Computed values

reaction Rh(hfac)(CO)2* → Rh(hfac)(CO)* + CO* on Rh(211) precovered with 5.6 CO per nm², 1.78 nm² cell, hfac: hexafluoroacetylacetonate / rev-vdW-DF2 / Rh-C distance in the transition state (breaking bond) 2.44 Å / magnitude of the transition state's imaginary frequency (rigid slab) 127 cm-1 / net Bader charge on the adsorbate in the transition state -0.92 e / zero-point correction to the forward barrier -0.04 eV
Rh(C2H4)2* ⟶ Rh(C2H4)* + C2H4* on Al/Rh-terminated RhAl(110) with an Al(CH3) areal density of 4.0 per nm², lateral cell area: 1.01 nm² / rev-vdW-DF2 / Rh-C distance in the transition state (breaking bond) 3.18 Å / magnitude of the transition state's imaginary frequency (rigid slab) 47 cm-1 / net Bader charge on the adsorbate in the transition state -1.29 e / zero-point correction to the forward barrier -0.06 eV